Simulation summary

| Compound | Symmetry | System | Method | Remark | Result | measured |
|---|---|---|---|---|---|---|
| orthorhombic FeSb2 (iron diantimonide) | Pnnm, No. 58 | (010)-oriented surface, 16.3 Å film | WC | - | work function 4.70 eV | - |
| Hf2S3Se | P3m1 | In substituting for Hf (next to 6 S), 1 in 8 | DFT (LDA) | doubtful: it includes the strain energy of another functional's geometry | substitution energy 4.40 eV | - |
| rhombohedral ordered Ga0.5Al0.5P0.5Sb0.5(11-20) | R3m, No. 160 | 8.2 Å film | MACE-MPA-0 (machine-learned potential) | - | surface energy 0.46 J/m2 | - |
| orthorhombic Cu5AuSn2 | Amm2, No. 38 | - | DFT-PBEsol | doubtful: it includes the strain energy of another functional's geometry | formation energy -0.03 eV/atom | - |
| orthorhombic CoAgCu3(010) | Imm2, No. 44 | 5.5 Å film | DFT-PBE | - | net magnetic moment 0.37 μB/atom | - |
| LuAgSe2 | P212121 | (001) surface, 13.4 Å film | DFT-r2SCAN | - | surface energy 0.52 J/m2 | - |
| orthorhombic Ta2NbC3(010) | Immm, No. 71 | 6.7 Å film | DFT-PBE | - | work function 3.65 eV | - |
| orthorhombic CoNiAsP | Pmm2, No. 25 | - | DFT-PBEsol | - | formation energy -0.41 eV/atom | - |
| FeB-type HfSi | Pnma | (001) surface, 13.0 Å film | DFT-PBEsol | - | mean distance to the nearest neighbour 2.550 Å; distance between the film's outermost nuclei 12.06 Å; shortest distance between two atoms 2.412 Å | - |
| rock-salt rubidium chloride(001) | Fm-3m, No. 225 | 16.3 Å film | PBE+D3(BJ) | - | ionization energy 6.03 eV | - |
| tetragonal PtNi3Al4(110) | P4/mmm, No. 123 | 8.2 Å film | r²SCAN+rVV10 | - | work function 4.85 eV | - |
| zinc-blende SiGe | F-43m | (110) surface, 3.9 Å film, hydrogen-capped | HSEsol | - | electron affinity 2.61 eV | - |
| LaNiAlSb | Pmn21 | (100) surface, 8.5 Å film | DFT-PBE | - | density of states within about 0.2 eV of the Fermi level 0.539 states/eV per atom | - |
| tetragonal HgTeWO6 | P-42_1m, No. 113 | vanadium atom occupying a Te lattice site, 1 in 4 | DFT-PBE | - | net spin moment of the cell 0.999 μB; largest spin moment on one atom 0.737 μB | - |
| monoclinic TaMoAs2I2 | Cm, No. 8 | - | MACE-MPA-0 (machine-learned potential) | doubtful: it includes the strain energy of another functional's geometry | formation energy -0.02 eV/atom | - |
| tetragonal TiS2 (titanium disulfide) | I4_1/amd, No. 141 | neutral v_S, 24-atom cell, S-rich | DFT-PBE | doubtful: it includes the strain energy of another functional's geometry | formation energy 1.48 eV | - |
| monoclinic ordered WS1.5Se0.5 | Cm, No. 8 | nanosheet, 3 layers | rev-vdW-DF2 | doubtful | electron affinity 3.78 eV | - |
| lithium niobite (LiNbO2) | - | (11-20)-oriented surface, 5.8 Å film | DFT-PBE | - | mean distance to the nearest neighbour 1.974 Å; distance between the film's outermost nuclei 4.299 Å; shortest distance between two atoms 1.956 Å | - |
| C40 niobium disilicide(0001) | - | 4.4 Å film | DFT-PBE | doubtful: it includes the strain energy of another functional's geometry | surface energy 2.14 J/m2 | - |
| tetragonal RuFe2Ni | P4/mmm, No. 123 | - | DFT-PBE | - | volume 12.4 Å³/atom | - |
| monoclinic ordered W0.5Mo0.5SSe | Cm, No. 8 | nanosheet, 1 layer | PBE+D3(BJ) | - | ionization energy 5.43 eV | - |
| ordered MoS1.5Se0.5 | - | nanosheet | DFT-PBEsol | - | lattice constant a 3.169 Å; lattice constant b 5.484 Å; mean distance to the nearest neighbour 2.408 Å; height between the outermost atoms 3.269 Å; mean distance from Se to its 3 nearest neighbours 2.512 Å | - |
| Mg2Cd2Se3Te | P3m1 | (11-20) surface, 4.4 Å film | r²SCAN+D3(BJ) | doubtful: it includes the strain energy of another functional's geometry | surface energy 0.41 J/m2 | - |
| HfZrS3Se | P3m1 | Sb substituting for Se (next to 3 Hf), 1 in 6 | PBE+D3(BJ) | doubtful: the moment doesn't fit the electron count, so bands are partly filled on this k-mesh | calculated gap between filled and empty levels 0.000 eV | - |
| Cu2O | Pn-3m | (111) surface, 5.0 Å film | PBEsol+D3 | - | surface energy 1.36 J/m2 | - |
| SiSn | R-3m | - | DFT (LDA) | - | calculated band gap 0.31 eV | - |
| tetragonal Nb4CrN5 | I4/mmm, No. 139 | - | HSE03 | not the ground state | calculated band gap 0.00 eV | - |
| tetragonal Sr2Ca2AsPBr2 | I4/mmm, No. 139 | - | DFT-PBE | - | transverse speed of sound in a polycrystal 2.542 km/s; elastic Debye temperature 272.0 K | - |
| TaNbO4 | Pmmm | - | DFT-r2SCAN | - | density of states within about 0.4 eV of the Fermi level 0.375 states/eV per atom | - |
| rhombohedral TiBi2AlO6 | R-3, No. 148 | - | DFT-PBE | - | density of states within about 0.2 eV of the Fermi level 0.323 states/eV per atom | - |
| WC-type tungsten mononitride(11-20) | - | 8.5 Å film | DFT-PBEsol | - | surface energy 2.04 J/m2 | - |
| bcc Fe | Im-3m | - | DFT-PBE | - | net magnetic moment 2.16 μB/atom | saturation moment per atom 2.218 μB (0 K) |